Ca-Sn-Bi compound Ca5Sn2Bi6 (space group Pbam) by r2SCAN+rVV10 => atomic volume 32 Å³/atom
Ba-Au-Al compound Ba2AuAl7 (space group P4mm) by r2SCAN => atomic volume 23 Å³/atom
Co2PtTe4 (space group Fd-3m) by r2SCAN => atomic volume 22 Å³/atom
Ca-Ag-Al compound CaAg2Al3 (space group P6/mmm) by r2SCAN => atomic volume 19 Å³/atom
Bi2CoFeO6 (bismuth cobalt iron oxide) (space group P4mm) by r2SCAN+U => atomic volume 13 Å³/atom
Ta-W-Mo compound Ta3W2Mo3 (space group Immm) by r2SCAN => atomic volume 16 Å³/atom
Sc4GeTe2S (space group P2/m) by r2SCAN => atomic volume 22 Å³/atom
Ti4CSb2 (space group Pbam) by r2SCAN => atomic volume 17 Å³/atom